We ran GGA-PBEsol on a neutral Ti-on-Al antisite (site 3 of 3) in TiCo3Al2 in Cmmm (36-atom cell, from the pure elements) and found that its defect formation energy is 0.4 eV.
When substitutional chromium on the magnesium site in cubic magnesium nitride (1 in 24) is calculated with SCAN+rVV10 (remark: doubtful), the calculated widest gap near the Fermi level is 0.655 eV. When undoped Mg3N2 (anti-bixbyite, Ia-3) is measured, the band gap is 2.8 eV.